Calculated properties

Crystal & Symmetry & Case & Theory & Remark & Result \\
\hline
anatase TiO2 with 5 Hf for Ti in 8 formula units & - & one quasi-random cell, stress-free, space group P2, the ideal anatase cell's axes a ≤ b & r2SCAN+rVV10 & not checked against measurements; includes local shifts around the defects & mean polar displacement of Ti along a 0.002 Å; mean polar displacement of Ti along b 0.002 Å; mean polar displacement of Ti along c 0.000 Å; ionic polarization from formal charges 0.0 μC/cm² \\
hydroxylated monoclinic ZrO2(-111), with 4.5 bridging OH per nm² & - & reaction OH* + MeSO3H → O3SMe* + H2O (surface group's replacement), 1.33 nm² cell & rev-vdW-DF2//r2SCAN+rVV10 & not checked against measurements & adsorption energy before reaction (negative if bound) -1.13 eV \\
gas-phase DEA pathway of Ni(CO)2(NH3) with Ni(CO)2⁻ as the ionic fragment and NH3 as the neutral fragment & - & - & CCSD(T)//ωB97X-D3(BJ) & not checked against measurements; spin-contaminated & thermochemical threshold energy at 0 K 0.69 eV \\
splitting of surface-bound SiH2Br2 into surface-bound SiHBr2 and one hydrogen adatom on the silicon/titanium-terminated (131) face of C54 TiSi2 (a-axis shortest, c-axis longest) & - & - & rev-vdW-DF2 & this method missed its lab check; the barrier may be too low, as DFT didn't follow the whole path; it probably has a faster way to split & energy of the transition state relative to the gas-phase reactant -1.65 eV \\
ruthenium metal & P63/mmc & substitutional Se on the Ru site at the maximum of the generalized stacking fault energy (GSFE) curve for 1/3[-12-10] slip on the (10-10) plane & RPBE on r2SCAN geometries & not checked against measurements & segregation energy (on the site nearest the fault plane, negative if bound) -0.932 eV \\
one P atom replacing one Si atom 4.4 Å under the Si-terminated (112) face of MoSi2 in its tetragonal form & - & - & rev-vdW-DF2 & this method missed its lab check on pure metals & substitution energy (P taken from gaseous PH3 minus 3/2 H2, Si returned to solid Si) -0.31 eV \\
gaseous (SiMe2OMe)2O & - & name: 1,3-dimethoxytetramethyldisiloxane & ωB97X-D3(BJ) & - & zero-point energy 6.552 eV \\
Hf0.5Zr0.5O2 in the tetragonal P42/nmc structure with La replacing 12.5% of the cations, charge-balanced by vacancies on 3.12% of the O sites & - & on a (001) polar-phase template at -2% epitaxial strain, in its own energetically favored orientation, one Hf14Zr14La4O62 quasirandom configuration & r2SCAN+rVV10 & the tetragonal cell is distorted, and is tetragonal only on average & density 8.145 g/cm³; effective polar phonon frequency 253 cm-1 \\
reaction PO2F(g) + e⁻ → POF⁺(g) + O(g) + 2e⁻ & - & - & ωB97M-V//ωB97X-D3(BJ) & not checked against measurements & thermochemical threshold energy at 0 K 16.51 eV \\
clean GaN(11-20) & - & reaction Ge (adatom) + Ga (top layer) → Ge (top layer) + Ga (adatom) (an adatom's exchange into the top layer), 1.14 nm² cell & ωB97M-V//r2SCAN+rVV10 & not checked against measurements & activation barrier 1.32 eV; reverse barrier 1.88 eV; overall barrier (largest rise from any state to a later one) 1.32 eV \\
the second intermediate in the aqueous cleavage of the Si-Si bond of SiH2(OH)-SiF3 (a cluster model of silicon) by HF2⁻ & - & 3 further explicit waters, etchant at 1 mol/L, associative path; at this point: with the bond broken and a new group on the center & ωB97M-V/SMD//B3LYP-D4 & - & intrinsic atomic orbital charge on the central Si 1.45 e; intrinsic atomic orbital charge on the leaving Si 0.96 e; Si-F Wiberg bond order (new bond) 0.60 \\
a-Si3N4 surface bearing 4.3 NH2 groups and 4.3 NH groups per nm² & - & bis(cyclopentadienyl)ruthenium adsorbed, slab cell with a surface area of 1.16 nm² & transition-state theory on HSE06-D3(BJ)//r2SCAN+rVV10 & not checked against measurements; one patch of a glass that a learned potential made; the slab has a lower form & Arrhenius activation energy of molecular desorption (250 °C) 0.78 eV; log10 of the rate constant of molecular desorption in s⁻¹ (150 °C) 7.3; log10 of the rate constant of molecular desorption in s⁻¹ (250 °C) 9.1; log10 of the rate constant of molecular desorption in s⁻¹ (350 °C) 10.2; log10 of the rate constant of molecular desorption in s⁻¹ (450 °C) 11.1 \\
Si(111) slab with every first-layer Si singly terminated by H & - & Cl atom (in ClF, which has no bond to the surface; bonded to F) of reacted ClF3 (split into ClF (with no bond to the surface) and 2 × F (on Si)), areal coverage of 0.87 per square nanometer & r2SCAN+rVV10 & other products may be lower & bond length Cl-F 1.65 Å; height above the adsorbate-free surface's top heavy atom 3.7 Å \\
Cu2O(100) with 5.6 bridging OH per nm² (a model of copper's native oxide) & - & reaction C4H12NOSi* + H2O → C4H13NOSi + OH* at a full inhibitor layer of bis(dimethylamino)dimethylsilane (bound by SiMe2(NMe2)2 + H* → SiC4H12N* + C2H7N; 1.4 per nm²), 1.43 nm² cell & HSE06-D3(BJ)//r2SCAN+rVV10 & r2SCAN+rVV10 missed its lab check on layers' densities and losses; the saddle may be that of another motion & activation barrier (from the adsorbed state) 1.88 eV; transition-state energy (relative to the separated reactants) 1.34 eV \\
non-crystalline InGaZnO4 formed by cooling at 3 kelvin per picosecond & - & Ga atom (bonded to 4 O; 3.50 Å from the defect) at interstitial H (charge +1; as a hydroxyl; nearest metals Zn at 2.5 Å, Zn at 2.6 Å, In at 2.7 Å, Zn at 2.9 Å and Zn at 3.0 Å) & LAK on r2SCAN geometries & such values missed their lab check; a learned potential made the glass & quadrupole coupling C_Q of ⁷¹Ga -5.1 MHz \\
copper & Fm-3m & W_Cu at the (111) intrinsic stacking fault & r²SCAN & - & Bader charge of W (on the site nearest the fault plane) 0.59 e; distance from W to its nearest atom (on the site nearest the fault plane) 2.564 Å; Bader charge of W (far from the fault) 0.58 e; distance from W to its nearest atom (far from the fault) 2.565 Å; relaxation volume (far from the fault) 5.8 Å³ \\
monoclinic hafnium dioxide & P21/c & Mo in an interstitial position (Mo_i), lowest-energy configuration for each charge state & HSE06 & the spin is unsure; the supercell may bias an open shell's anisotropy; not checked against measurements & transition level above the valence band top at a hydrostatic volume change of -1.5% (+1/0) 4.407 eV; transition level above the valence band top at a hydrostatic volume change of +1.5% (+1/0) 4.427 eV; transition level above the valence band top at -2% biaxial strain in the (001) plane (+1/0) 4.418 eV; transition level above the valence band top at +2% biaxial strain in the (001) plane (+1/0) 4.412 eV; transition level above the valence band top at -1% strain under uniaxial stress along [100] (+1/0) 4.412 eV; transition level above the valence band top at +1% strain under uniaxial stress along [100] (+1/0) 4.407 eV \\
indium zinc oxide (amorphous, 2 In per 1 Zn) & - & O atom (bonded to 2 In and 2 Zn; 2.83 Å from the defect) at an O vacancy holding two H (charge 0; as two H on metals; the missing O was bonded to 2 In and 2 Zn; nearest metals In at 2.1 Å, Zn at 2.2 Å, Zn at 2.3 Å, In at 2.3 Å and Zn at 3.3 Å) & r²SCAN & not checked against measurements; a learned potential made the glass; with the core hole its sign may differ & initial-state O 1s binding-energy shift (relative to its element's mean in the defect-free film) 0.32 eV; initial-state O 1s binding-energy shift (relative to the same atom without the defect) 0.06 eV \\
HBr adsorbate on the clean (111) surface of rhodium & - & intact molecule, surface coverage 1.01 nm^-2 & r2SCAN+rVV10 & at best metastable, as a reacted form is lower in r2SCAN+rVV10 & net Bader charge on the adsorbate 0.11 e; work function change on adsorption -0.57 eV \\
the gas-phase dissociative electron attachment e⁻ + HfCl2(OEt) → HfCl(OEt)⁻ + Cl & - & - & r2SCAN-D4//ωB97X-D3(BJ) & not checked against measurements & thermochemical threshold energy at 0 K 4.67 eV \\
splitting of a free SiH2(C2H4) molecule into neutral SiH(C2H4) and H fragments & - & - & PBE0-D3(BJ)//ωB97X-D3(BJ) & not checked against measurements & bond dissociation energy at 0 K 3.72 eV \\
two-atom system of uncharged Na and Os in free space & - & lowest-energy state found, separate α and β spatial orbitals & scalar-relativistic r2SCAN & - & net number of unpaired spins (1.2 Å apart) 1; net number of unpaired spins (1.3 Å apart) 1; net number of unpaired spins (1.4 Å apart) 1; net number of unpaired spins (1.5 Å apart) 1; net number of unpaired spins (1.6 Å apart) 1; net number of unpaired spins (1.8 Å apart) 3 \\
carbon & Fd-3m & under (111)[-1-12] shear, all other stress components relaxed & r²SCAN & - & volume change (at 21% shear strain) 1.8 %; volume change (at 24.5% shear strain) 2.7 %; volume change (at 26.2% shear strain) 3.4 %; volume change (at 27.1% shear strain) 3.8 %; volume change (at 27.6% shear strain) 4.0 % \\
bare W(110) & - & bis(cyclopentadienyl)dimethylhafnium adsorbed on a full inhibitor layer of butanethiol (bound by BuSH → C4H9* + S* + ½ H2; 2.7 per nm²), less one molecule per cell,, 1.48 nm² cell & transition-state theory on rev-vdW-DF2//r2SCAN+rVV10 & not checked against measurements; with estimated vibrations & Arrhenius activation energy of molecular desorption (250 °C) 1.30 eV; log10 of the rate constant of molecular desorption in s⁻¹ (150 °C) 5.5; log10 of the rate constant of molecular desorption in s⁻¹ (250 °C) 8.4; log10 of the rate constant of molecular desorption in s⁻¹ (350 °C) 10.4 \\
the reactant complex of the gas-phase ligand exchange ZnCl2 + SiH3N(CH3)2 → Zn(N(CH3)2)Cl + SiH3Cl & - & singlet & ωB97M-V//ωB97X-D3(BJ) & not checked against measurements & enthalpy at 298 K relative to the separated reactants -89.9 kJ/mol \\
amorphous SiO2 with 4.1 OH per nm² & - & reaction O-H* + Ru(acac)2(CO)2 → O-Ru(acac)(CO)2* + Hacac (Ru(acac)2(CO)2 = bis(acetylacetonato)dicarbonylruthenium) at a full inhibitor layer of bis(dimethylamino)dimethylsilane (bound by SiMe2(NMe2)2 + H* → SiC4H12N* + C2H7N; 2.1 per nm²), 1.45 nm² cell, gas at 10 Pa & transition-state theory on HSE06-D3(BJ)//r2SCAN+rVV10 & not checked against measurements; a structure isn't fully relaxed; from a constrained structure, not a true saddle; one patch of a glass that a learned potential made; the slab has a lower form; the top may be a constrained point on the way into the layer; with estimated vibrations & log10 of the rate constant of the reaction from the adsorbed state in s⁻¹ (250 °C) -13.5 \\
TiN(100) (clean surface) & - & reaction Mo(cht)(CO)3 → C10H7MoO3* + H* (by C-H scission, on the surface's metal atoms; Mo(cht)(CO)3 = tricarbonyl(cycloheptatriene)molybdenum) at a full inhibitor layer of butanethiol (bound by BuSH → C4H9S* + ½ H2; 5.6 per nm²), less one molecule per cell,, cell footprint 1.78 nm², gas pressure set to 10 Pa & transition-state theory on r2SCAN+rVV10 & not checked against measurements; from a constrained structure, not a true saddle; the inhibitors move aside, over an unknown barrier; the reference layer relaxed to a lower form; with estimated vibrations & log10 of the prefactor of the reaction from the adsorbed state in s⁻¹ (250 °C) 10.8; log10 of the rate constant of the reaction from the adsorbed state in s⁻¹ (250 °C) -20.8 \\
gas-phase DEA pathway of Rh(CO)2 with Rh(CO)⁻ as the ionic fragment and CO as the neutral fragment & - & - & ωB97M-V//ωB97X-D3(BJ) & not checked against measurements; unsure, as CCSD(T) disagrees & thermochemical threshold energy at 0 K 0.38 eV \\
HF* → F* + H* on C-precovered Mo(110) (11.6 C/nm²) & - & lateral cell area: 1.12 nm² & RPBE//rev-vdW-DF2 & the surface itself rearranges; the layer rearranges into a lower form than its reference; an adsorbed state may be short-lived; the layer has a lower arrangement that the search missed; counts from the reactant's rearranged layer; the search may have missed a lower arrangement of the layer; may include a further rebuilding of the surface & activation barrier from the adsorbed reactant 0.56 eV \\
Ge(100)-(2×1), with one H on each dimer atom & - & etch step (*Ge)GeF3 + HCl(g) → *GeH + GeClF3(g) (HCl breaking the last Ge-Ge back bond; once the site has reacted with 2 HF), 1.28 nm² cell & HSE06-D3(BJ)//r2SCAN+rVV10 & not checked against measurements; a better way to the gas may need less; may include the relief of strain in an etched pit; other bonds change too & desorption energy of the gaseous product 0.45 eV \\
the product complex of the gas-phase ligand exchange Nb((CH3)3CN)(N(CH3)2)3 + AlH3 → NbH((CH3)3CN)(N(CH3)2)2 + AlH2(N(CH3)2) & - & singlet & PBE0-D3(BJ)//ωB97X-D3(BJ) & not checked against measurements & enthalpy at 298 K relative to the separated reactants -188.2 kJ/mol \\
gaseous SOF⁻ & - & singlet, anion of: fluorooxosulfur & ωB97X-D3(BJ) & - & harmonic wavenumber (mode 1 of 3 in ascending order) 331 cm-1; harmonic wavenumber (mode 2 of 3 in ascending order) 578 cm-1; harmonic wavenumber (mode 3 of 3 in ascending order) 1065 cm-1 \\